c-In2O3, O_i–Ti_In complex, charge -1, C1 symmetry, local vibrational mode: the 3rd highest of 4 by r2SCAN (remark: its lab check passed, but had no case like this) → harmonic wavenumber shift Δν on substituting ¹⁸O for ¹⁶O at the defect's oxygen site -4.1 cm^-1
initially clean amorphous InGaZnO4 in which O is replaced by 2 F, 3.4 per square nanometre, recoil ejection of GaF from the surface, kick along the outward normal to the group GaF as a whole with ligands that it shared with its neighbours, which has 2 Ga-O, 2 Ga-F and 1 F-Zn bonds to the surface and whose Ga lies 1.52 Å below the highest atom, 1.16 nm² cell at 0 K by r²SCAN molecular dynamics (remark: not checked against measurements; it passes close to another atom; a weaker kick sends it skimming sideways, and might free it in the end; a learned potential made the glass; the threshold for a recoil of one of its atoms alone could be quite different) → threshold recoil energy at which the Ga leaves as GaF3 14.5 eV
hydroxylated rutile-SnO2(110) carrying 4.7 terminal OH nm⁻² and 4.7 bridging OH nm⁻², reaction OH* + N2H4 → NHNH2* + H2O (surface group's replacement), 1.29 nm² simulation cell by RPBE//r²SCAN+rVV10 (remark: not checked against measurements; sensitive to the slab's thickness) → E_ads of the unreacted molecule (negative = bound) -0.17 eV, reaction energy ΔE, separated reactants → separated products, at the most favorable site found 0.23 eV, product-complex energy relative to the separated reactants (products adsorbed, not yet desorbed) 0.34 eV
the reaction TaI5* → TaI4* + I* on Si-terminated TaSi2(10-12) precovered with 6.5 CH3 per nm², 1.53 nm² cell by r²SCAN+rVV10//rev-vdW-DF2 (remark: the same calculation in rev-vdW-DF2 missed its lab check on clean surfaces' barriers; the surface itself rearranges; any barrier to entering the layer is left out) → E_TS − E(gas-phase reactant) -0.92 eV
isolated Cu adatom at the B-type step (triangular microfacet) on Pd(111) by transition-state theory on PBEsol (remark: the same calculation in r2SCAN+rVV10 missed its lab check on barriers; the program warned about an electronic state) → Γ_hop per path for step descent at 25 °C 69 s⁻¹, Γ_hop per path for step descent at 100 °C 9000 s⁻¹, Γ_hop per path for step descent at 250 °C 2.3e+06 s⁻¹, Γ_hop per path for step descent at 400 °C 5.1e+07 s⁻¹
In(OH)2(H2O)-OSn(OH)3 cluster (model of an In-, Ga-, Zn- or Sn-based oxide such as IGZO or ITO) undergoing In-O bond cleavage by HCl in aqueous solution, 3 additional explicit water molecules, 1 M preassociated etchant, incoming ligand binds to the metal first by ωB97M-V/C-PCM//B3LYP-D4 (remark: this method missed its lab check; the metal has fewer neighbors than in many solids, so may react far more easily than its film; the metal may hold too few waters; ωB97M-V's barriers on metals are below measured ones; forms with a further bridge, which can be much lower, were left out) → activation free energy at 25 °C (largest rise from the reactants or any earlier minimum) 53.1 kJ mol⁻¹, common logarithm of the transition-state theory (TST) rate per bond per second with 1 molar pre-associated etchant at 25 °C 3.5
wurtzite AlN, Sr_Al, charge +2, spin 3/2, about Cs symmetry, nucleus: Al with 4 N at 1.84 to 1.91 Å, 1.91 Å from the atom with the most spin, mean of 4 alike by HSE06 (remark: the ground state is unsure; the isotropic part lacks core polarization) → isotropic ²⁷Al HFCC -9.04 MHz, ²⁷Al anisotropic hyperfine constant b (A∥ = a + 2b) 0.26 MHz
the reaction RuCl2(CO)3* + AlH3* → RuCl(CO)3* + AlH3Cl* on Al/Ru-terminated RuAl(110) by optB88-vdW//rev-vdW-DF2 (remark: the same calculation in rev-vdW-DF2 missed its lab check; a much lower path may exist; the path's real top is probably higher; only an estimate, as no saddle converged) → transition-state energy relative to the separately adsorbed reactants 2.02 eV
adsorbate-free W(110), C atom (bonded to 3 H and C; C-C 1.52 Å) of intact adsorbed AlEt3, coverage = 0.88/nm2 by PBEsol ΔSCF on r²SCAN+rVV10 geometries (remark: not checked against measurements; at best metastable, as a reacted form is lower) → core-level C 1s binding-energy shift (relative to C bonded to 3 H and C in gaseous AlEt3, after adding the adsorbate-free surface's work function) -0.84 eV
hydroxylated α-cristobalite SiO2(101) (4.9 OH/nm², single silanols), etch step (*O)3SiCl + HCl(g) + H2O(g) → (*O)2SiCl2 + *OH + H2O(g) (HCl breaking the Si-O back bond, with H2O as the proton's relay), lateral cell size: 1.63 nm² by HSE06-D3(BJ)//r²SCAN+rVV10 with a ωB97M-V cluster correction (remark: r2SCAN+rVV10 missed its lab check on barriers; a higher saddle may lie on the way; a lower path may exist) → saddle-point energy relative to the separated-reactant asymptote 1.01 eV, reverse barrier height measured from the adsorbed product state 0.41 eV
V_O complex with 2 N replacing 2 neighboring O, near the a-HfO2/a-InGa3Zn2O8 interface, d_int = 0.7 Å (in a-InGa3Zn2O8, from interface #1) by HSE06 (remark: one site in one model; involves a charge at which two N have bonded as N2 or its anion; the defect moves or rebonds away from this site) → net spin polarization N↑ − N↓ in charge state +6 0.00 μ_B
otherwise bare InP(001)-(2×4) with surface heterodimers, reaction H2(g) + Cl* → H* + HCl(g) (exchange with a surface group; the molecule's H atom bonds to the surface group's Cl atom, and the rest of the molecule stays on the surface) at a surface In atom, H adsorbed on a neighbouring P atom, 2.77 nm² slab cell by r²SCAN+rVV10 (remark: not checked against measurements) → ΔE‡ (from the adsorbed state) 1.41 eV, ΔE_TS with reactants at infinite separation as reference 1.34 eV, activation energy of the reverse reaction starting from the adsorbed products 0.34 eV, ΔE‡_overall, largest rise from any state to a subsequent one, desorption step included 1.41 eV